Simulation summary

| formula | system | functional | remark | E_vac − E_CBM [eV] |
|---|---|---|---|---|
| BiSb3S6 | sheet | PBE | doubtful | 5.17 |
| CoNiBr4 | nanosheet, +2.25% equibiaxial in-plane strain | PBE | - | 5.66 |
| WMoS4 | sheet, +3% uniaxial strain in its plane, at right angles to a shortest lattice vector | PBEsol | - | 4.19 |
| Sb2Se2Te | nanosheet, +1.5% equibiaxial in-plane strain | LDA | doubtful | 5.08 |
| GaAlTe2 | nanosheet | r2SCAN | doubtful | 3.55 |
| W2MoTe2SSe3 | nanosheet, +1.5% equibiaxial in-plane strain | PBE | doubtful | 3.79 |
| MoSeTe | sheet | HSEsol | doubtful | 4.11 |
| WS2 (tungsten disulfide) | nanosheet | HSE06@PBE | - | 3.60 |